Calculated properties

[HSE06+D3(BJ)] monoclinic Sb₄Se₅Te in Cm, No. 8 (remark: doubtful: it includes the strain energy of another functional's geometry): Sb₂Te₃–Sb₂Se₃ mixing energy (R3̄m endmembers as reference) = -1.521 meV per atom
[r2SCAN+rVV10] Sb2TeSe2 in C2/m (remark: doubtful: it includes the strain energy of another functional's geometry): Sb₂Te₃–Sb₂Se₃ mixing energy (R3̄m endmembers as reference) = -7.179 meV per atom